silicon in Fd-3m, C_Si at the perfect screw dislocation, Burgers vector 1/2⟨110⟩, line along ⟨110⟩, core structure: glide set, reconstructed with a double period, one defect per 15.4 Å of line; r²SCAN (remark: this method missed its lab check); segregation energy to the dislocation with E_F at VBM + 0.21 eV, sign chosen so that positive means attraction 0.28 eV; segregation energy to the dislocation with E_F at VBM + 0.57 eV, sign chosen so that positive means attraction 0.28 eV
silicon carbide in P63mc, interstitial aluminum at the basal 90° Shockley partial with an silicon core, 4H polytype, Burgers vector 1/3⟨1-100⟩, line along ⟨11-20⟩, glide plane (0001), core structure: glide set, with the double-period reconstruction, one defect per 12.3 Å of line; r²SCAN (remark: this method missed its lab check in Si); defect–dislocation binding energy at midgap E_F, q = +1 at the core and q = +3 in the bulk, positive for attraction 2.09 eV; E_b to the dislocation (q = +3, E_b > 0 attractive) 1.02 eV; E_b to the dislocation (q = +2, E_b > 0 attractive) 1.70 eV; E_b to the dislocation (q = +1, E_b > 0 attractive) 3.01 eV; E_b to the dislocation (q = 0, E_b > 0 attractive) 3.92 eV
molybdenum in Im-3m, 1/2⟨111⟩ edge dislocation with an B interstitial, Burgers vector 1/2⟨111⟩, line along ⟨112⟩, glide plane (110), one defect per 7.7 Å of line; GGA-PBEsol (remark: the same calculation in r2SCAN missed its lab check in other metals); binding energy to the dislocation (positive = attractive) 2.37 eV
niobium in Im-3m, substitutional Zn on the Nb site at the 1/2⟨111⟩ edge dislocation, Burgers vector 1/2⟨111⟩, line along ⟨112⟩, glide plane (110), one defect per 8.0 Å of line; GGA-PBEsol (remark: the same calculation in r2SCAN missed its lab check in other metals); binding energy to the dislocation (positive = attractive) 0.44 eV
copper in Fm-3m, W solute substituting for Cu at the 60° dislocation with Burgers vector 1/2⟨110⟩, Burgers vector 1/2⟨110⟩, line along ⟨110⟩, glide plane (111), one defect per 7.6 Å of line; GGA-PBEsol (remark: the same calculation in r2SCAN missed its lab check); binding energy to the dislocation (positive = attractive) 0.16 eV
rhodium in Fm-3m, substitutional Nb on the Rh site at the 1/2⟨110⟩ edge dislocation, Burgers vector 1/2⟨110⟩, line along ⟨112⟩, glide plane (111), one defect per 9.3 Å of line; GGA-PBEsol (remark: the same calculation in r2SCAN missed its lab check in other metals); binding energy to the dislocation (positive = attractive) 0.47 eV
gallium arsenide in F-43m, Si_As at the Ga core of the 30° Shockley partial dislocation, Burgers vector 1/6⟨112⟩, line along ⟨110⟩, glide plane (111), core structure: glide set, with its core atoms paired along the line, one defect per 16.0 Å of line; dielectric-dependent r2SCAN hybrid on r2SCAN geometries (remark: the same calculation in r2SCAN missed its lab check in Si; only the best place tried, as it's hardly bound or is repelled; includes the potential of a charged line, which depends on the cell); defect–dislocation binding energy at midgap E_F, q = +1 at the core and q = -1 in the bulk, positive for attraction -0.03 eV
tungsten in Im-3m, substitutional Sc on the W site at the 1/2⟨111⟩ edge dislocation, Burgers vector 1/2⟨111⟩, line along ⟨112⟩, glide plane (110), one defect per 7.7 Å of line; r2SCAN on PBEsol geometries (remark: this method missed its lab check); binding energy to the dislocation (positive = attractive) 1.24 eV
gallium nitride in P63mc, selenium on the nitrogen site at the undissociated basal-plane screw dislocation, Burgers vector 1/3⟨11-20⟩, line along ⟨11-20⟩, core structure: shuffle set, in the middle of a six-membered ring, one defect per 12.7 Å of line; HSE06 on r2SCAN geometries (remark: the same calculation in r2SCAN missed its lab check in Si); E_b to the dislocation (q = +1, E_b > 0 attractive) 1.20 eV
germanium in Fd-3m, H_i at the Lomer dislocation, Burgers vector 1/2⟨110⟩, line along ⟨110⟩, glide plane (001), core structure: 5/7 ring, one defect per 16.1 Å of line; dielectric-dependent r2SCAN hybrid on r2SCAN geometries (remark: the same calculation in r2SCAN missed its lab check in Si; an electronic state is unsure; the crystal between the cell's cores is strongly sheared); binding energy to the dislocation, positive if they attract, Fermi level 12% of the way up the gap, charge 0 at the core and +1 in the bulk 0.65 eV
Al in Fm-3m, Mg on Al's site at the 1/2⟨110⟩ edge dislocation, Burgers vector 1/2⟨110⟩, line along ⟨112⟩, glide plane (111), one defect per 9.8 Å of line; RPBE on PBEsol geometries (remark: the same calculation in r2SCAN missed its lab check); binding energy to the dislocation (positive = attractive) 0.18 eV
indium phosphide in F-43m, Si_In at the P core of the 90° Shockley partial dislocation, Burgers vector 1/6⟨112⟩, line along ⟨110⟩, glide plane (111), core structure: glide set, with the double-period reconstruction, one defect per 16.7 Å of line; r²SCAN (remark: this method missed its lab check in Si; includes the potential of a charged line, which depends on the cell); E_b to the dislocation (q = +1, E_b > 0 attractive) 0.27 eV